Within PBEsol + non-self-consistent spin-orbit coupling on rescaled r²SCAN geometries, cubic OsSi [Pm-3m] (remark: not checked against measurements) is found to have a bulk ballistic conductance per area at 300 K (along [1-21]) of 0.343 ×10¹⁵ S/m².
tetragonal Ta2Si [I4/mcm] was studied in r²SCAN (remark: not checked against measurements), where its bulk ballistic conductance per area at 300 K (along [001]) equals 0.518 ×10¹⁵ S/m².
Within PBEsol on rescaled r²SCAN geometries, cubic AlOs [Pm-3m] (remark: not checked against measurements) is found to have a bulk ballistic conductance per area at 300 K (along [1-21]) of 1.38 ×10¹⁵ S/m².
cubic AlSc [Pm-3m] was studied in RPBE on rescaled r²SCAN geometries (remark: not checked against measurements), where its bulk ballistic conductance per area at 300 K (along [010]) equals 0.379 ×10¹⁵ S/m².
Within RPBE on rescaled r²SCAN geometries, cubic TaN [Fm-3m] (remark: not checked against measurements) is found to have a bulk ballistic conductance per area at 300 K (along [001]) of 1.45 ×10¹⁵ S/m².
cubic Al2Au [Fm-3m] was studied in PBEsol on rescaled r²SCAN geometries (remark: not checked against measurements), where its bulk ballistic conductance per area at 300 K (along [011]) equals 0.717 ×10¹⁵ S/m².